First-principles data

| formula | symmetry | system | theory | remark | result |
|---|---|---|---|---|---|
| γ′-Fe$_3$NiN | - | - | DFT (r2SCAN) | - | bulk modulus 205 GPa |
| tetragonal Co$_5$SiB$_2$ | I4/mcm | - | DFT (r2SCAN) | - | calculated band gap 0.0 eV |
| orthorhombic NaZnBi | Pnma | (010) surface plane | r²SCAN+rVV10 | - | surface energy 0.5 J/m² |
| hexagonal Lu$_2$RuO$_5$ | P6$_3$/mmc | - | DFT (r2SCAN) | - | calculated least direct gap 0.82 eV |
| monoclinic PtTiF$_4$ | P2$_1$/c | - | r²SCAN+U | - | volume 13 Å³ per atom |
| cubic W$_3$Mn$_2$C | P4$_1$32 | - | DFT (r2SCAN) | - | density 14.04 g/cm³; energy above competing phases 82 meV/atom; cohesive energy 6.31 eV/atom; states at Fermi level 0.57 per eV per atom |
| orthorhombic FePdSi | Pnma | - | DFT (r2SCAN) | - | bulk modulus 173 GPa |
| BaMnCrO6 | P1 | - | r²SCAN+U | - | volume 14 Å³ per atom |
| trigonal FeAlSb | P3m1 | - | r²SCAN+rVV10 | - | volume 21 Å³ per atom |
| FeCoPd4Be6 | P4/mmm | - | DFT (r2SCAN) | - | largest atomic moment 2.09 μB; magnetisation 0.00 T; size of the spin polarisation at Fermi level 0.00 %; lead of parallel spins over the best other order -13 meV per magnetic atom |
| monoclinic SrMnVO$_5$ | C2/c | - | r²SCAN+U | - | net moment 0.0 μB per atom |
| Nd1 O5 Ru2 | #62 | - | hybrid DFT (HSE06) | - | density 7.24 g/cm³ |
| LaBiPdS5 | P21/c | - | r²SCAN+rVV10 | - | volume 22 Å³ per atom |
| trigonal WCu$_3$ | P$\bar{3}$m1 | - | DFT (r2SCAN) | - | volume 13 Å³ per atom |
| orthorhombic ScAl$_2$N$_3$ | Cmc2$_1$ | - | DFT (r2SCAN) | - | density 3.39 g/cm³; energy above competing phases 119 meV/atom; cohesive energy 5.96 eV/atom |
| BaRu2O5 | P-3m1 | - | DFT (r2SCAN) | the magnetic order is undecided | largest atomic moment 1.20 μB; magnetisation 0.00 T; size of the spin polarisation at Fermi level 0.00 %; lead of parallel spins over the best other order -4 meV per magnetic atom |
| monoclinic Co$_3$Pd$_9$Te$_8$ | C2 | - | DFT (r2SCAN) | - | shear modulus 30 GPa; Young's modulus 79 GPa |
| orthorhombic ReIrAl$_4$ | F222 | - | DFT (r2SCAN) | - | net moment 0.0 μB per atom |
| rhombohedral CrVO$_3$ | R$\bar{3}$ | - | r²SCAN+U | - | bulk modulus 229 GPa |
| monoclinic NaC$_4$O$_3$N$_2$H$_4$Br | C2/c | - | diffusion Monte Carlo on cohesion (with LDA's fixed nodes, against r²SCAN) | - | correction by diffusion Monte Carlo to the cohesive energy 0.03 eV per atom |
| orthorhombic Li$_2$BiIO$_5$ | P2$_1$2$_1$2$_1$ | - | DFT (r2SCAN) | - | energy of formation -1.3 eV per atom |
| hexagonal InAlSnO$_5$ | P6$_3$mc | - | r²SCAN+rVV10 | - | density 6.41 g/cm³; energy above competing phases 166 meV/atom; cohesive energy 5.23 eV/atom |
| ScSiBi4 | P21/m | - | r²SCAN+rVV10 | - | density 9.12 g/cm³; energy above competing phases 176 meV/atom; cohesive energy 3.32 eV/atom; states at Fermi level 0.43 per eV per atom |
| monoclinic Hf$_2$Ta$_4$VW$_6$ | Cm | - | DFT (r2SCAN) | - | shear modulus 85 GPa; Young's modulus 226 GPa |